DFT results

Q: What does RS-DDH give for chlorine-site tellurium in K₂MgCl₂I₂ (space group I4/mmm) (substituted fraction x = 1/10)?
A: The computed HOMO-LUMO gap is 2.882 eV, the net spin magnetic moment per cell is 1 μ_B and the largest local magnetic moment (spin contribution) is 0.503 μ_B.

Q: What does DFT-PBEsol give for a neutral antimony monovacancy in BaSrAg₂Sb₂ (space group P3̄m1) (cell size N_atoms = 24) (remark: doubtful: the moment doesn't fit the electron count, so bands are partly filled on this k-mesh)?
A: The computed HOMO-LUMO gap is 0.000 eV.

Q: What does DFT (LDA) give for Au substituting for Zn in ilmenite-type ZnGeO3 (space group R-3) (1 in 8)?
A: The computed HOMO-LUMO gap is 0.000 eV.

Task: estimate the DFT-HSE06 result for a neutral selenium monovacancy (site 2 of 3) in Cd₄Hg₃Se₃Te₄ (space group Cm) (cell size N_atoms = 42).
Answer: computed HOMO-LUMO gap 0.136 eV